First-principles data

compound  symmetry  functional  number of electrons in occupied 3d states per V atom  mean energy of the filled vanadium 3d states measured from the Fermi level [eV]  number of electrons in occupied 3d states per Mn atom  mean energy of the filled manganese 3d states measured from the Fermi level [eV]  number of electrons in occupied 4s states per Ga atom  mean energy of the filled gallium 4s states measured from the Fermi level [eV]
orthorhombic Ga1 Mn1 V6  Amm2  r²SCAN  4.0  -1.42  5.8  -1.99  1.2  -7.33